Simulation summary

Crystal; Symmetry; Case; Method; Density of states within about 0.2 eV of the Fermi level [states/eV per atom]
Mo2W3; Fmmm, #69; (010) facet, 6.8 Å slab; DFT-r2SCAN; 0.854